First-principles data

vacancy-compensated Nd-doped Pca2₁ ZrO2, Nd on 6.25% of cation sites and vacancies on 1.56% of O sites, (001) film with εxx = εyy = -2% in the film plane, one Zr30Nd2O63 SQS supercell, all polar units switched together via the tetragonal phase by HSE06 on r2SCAN+rVV10 geometries (remark: not checked against measurements) → switching barrier Eb 37.2 meV per formula unit